Calculated properties

Within DFT-PBEsol, B diffusion along the Σ11 (332)[1-10] symmetric tilt grain boundary in bcc W (remark: the same calculation in r2SCAN missed its lab check) is found to have a segregation energy from the energetically most favorable site in bulk tungsten (negative if exothermic) of -2.93 eV.